DFT results

| Formula | Space group | System | Functional | Remark | Result |
|---|---|---|---|---|---|
| wurtzite GaN alloyed with Zn and Si at 16.7% and 16.7% of the cation sites, respectively | - | (0001) epitaxial film, +2% biaxial strain, alloy modeled by one Ga₃₂Zn₈Si₈N₄₈ SQS | DFT (PBEsol) | not checked against measurements | basal-plane static dielectric constant at fixed strain 11.43; static relative permittivity εr along c at constant strain 11.86 |
| amorphous InGaZnO4 of low density (5.24 g/cm³) | - | H atom (of a hydroxyl; nearest O at 0.984 and 2.06 Å; its O has Ga at 1.96 Å (which has 4 O), Zn at 2.04 Å (5 O), In at 2.52 Å (6 O)) at interstitial H (charge +1; as a hydroxyl; nearest metals Ga at 2.4 Å, Zn at 2.5 Å, In at 2.9 Å, Zn at 2.9 Å and Zn at 3.0 Å) | DFT (r2SCAN) | such values missed their lab check, which had only other elements; a learned potential made the glass; includes a lasting rearrangement of the glass | nuclear quadrupole coupling constant C_Q of ²H 0.239 MHz; electric field gradient asymmetry parameter 0.04 |
| bare Ru(0001) | - | reaction Ru(dmbd)(CO)3 → C9H9O3Ru* + H* (by C-H scission; Ru(dmbd)(CO)3 = tricarbonyl(2,3-dimethylbutadiene)ruthenium) at a full inhibitor layer of butanethiol (bound by BuSH → C4H9S* + ½ H2; 5.7 per nm²), 1.57 nm² cell | rev-vdW-DF2//r2SCAN+rVV10 | not checked against measurements; a structure isn't fully relaxed; from a constrained structure, not a true saddle | apparent barrier (transition state vs. separated reactants) 6.70 eV; activation energy Ea referenced to the adsorbed state 7.09 eV; change in transition-state energy due to the inhibitor (inhibited − uninhibited, most favorable site on each) 9.88 eV |
| wurtzite GaN alloyed with Be and Sn at 16.7% and 16.7% of the cation sites, respectively | - | no applied stress, one SQS realization with cell contents Ga₃₂Be₈Sn₈N₄₈ | DFT (PBEsol) | the same calculation in r2SCAN+rVV10 missed its lab check | high-frequency relative permittivity ε∞ perpendicular to c 6.37; optical dielectric constant along the c-axis 6.62 |
| molybdenum | Im3̄m, No. 229 | Ti_Mo at the unstable stacking fault along the 1/2[111̄] slip path on (112) | DFT (r2SCAN) | not checked against measurements | segregation energy at the site closest to the fault plane (negative = bound) 0.102 eV; E_seg at the most stable site near the fault, negative for binding 0.081 eV |
| N on the O site of o-Hf₀.₅Zr₀.₅O₂ sandwiched between TiN(111) electrodes having 5.6 more O per nm² | - | orthorhombic Hf₀.₅Zr₀.₅O₂ side of interface 1, 4.0 Å from the outer electrode plane, site with 2 Hf and 1 Zr nearest neighbors, sheet density 6.3×10¹³ cm⁻² | hybrid DFT (HSE06) | one site in one model; run without spin; not checked against measurements | defect formation energy for electrons exchanged with the electrode Fermi level, with respect to N₂ and O₂ molecules 2.50 eV |
| single gas-phase pair of neutral Xe and Ba atoms | - | CM-frame energies, classical scattering off the repulsive wall of the lowest electronic state found | scalar-relativistic ωB97M-V | not checked against measurements | momentum-transfer cross section at 100 eV 7.14 Å²; momentum-transfer cross section at 300 eV 4.20 Å²; momentum-transfer cross section at 1000 eV 2.22 Å²; momentum-transfer cross section at 3000 eV 1.16 Å² |
| bare Rh(111) | - | C atom (bonded to 3 H and Si; C-Si 1.87 Å; one of 3 alike) of intact adsorbed SiMe4, coverage 1.01 per nm² | r2SCAN ΔSCF on r2SCAN+rVV10 geometries | not checked against measurements | initial-state part of the C 1s shift (relative to C bonded to 3 H and Si in gaseous SiMe4, after adding the adsorbate-free surface's work function) 0.89 eV |
| monoclinic hafnium(IV) oxide | - | interstitial N (Nᵢ), net spin moment: 0 μB for charge +1, 1 μB for charge 0, metastable defect configuration for charge +1 | DD-r2SCAN | a lower electronic state was found; such values missed their lab check | E_abs for electron photoemission to the conduction band from q = 0 (vertical) 6.07 eV |
| bare α-Al2O3(0001) | - | top Al atom (originally bonded to 3 O), 1.37 nm² cell | r2SCAN+rVV10 | - | Bader atomic charge of Al 2.55 e; shortest Al-surface bond distance, d_min 1.69 angstrom |
| Gd-doped polar orthorhombic ZrO₂ (Pca2₁) with Gd on 6.25% of cation sites and charge-compensating vacancies on 1.56% of O sites | - | Zr₃₀Gd₂O₆₃ SQS (one configuration), (001) film strained biaxially by +2%, collective polarization reversal with role reversal of polar and spacer layers | DFT (PBEsol) | the same calculation in r2SCAN+rVV10 missed its lab check; real films switch at far lower fields | intrinsic coercive field from max. dE/dP along the path, forward switching 22.1 MV/cm; intrinsic coercive field from max. dE/dP along the path, backward switching 21.6 MV/cm |
| β-trisilicon tetranitride | - | Si-site Zr (Zr_Si), charge -1, spin 1/2, about Cs symmetry, nucleus: Zr with 5 N at 2.02 to 2.70 Å, part of the defect and with the most spin | PBEsol on HSE06 geometries | hardly checked against measurements for such a metal; much of the isotropic part may be the PAW potential's error; the isotropic part is numerically unsure by about 3 MHz; the orbital term is left out, and may be large; the isotropic part lacks core polarization | ⁹¹Zr Fermi contact term A_iso 25.5 MHz |